Simulation summary

formula & space group & theory & remark & mixing enthalpy with respect to R-3m Sc2AsS and R-3m Sc2PS [meV per atom] \\
\hline
Sc6AsP2S3 & C2/m & TPSS & doubtful: it includes the strain energy of another functional's geometry & 1.768 \\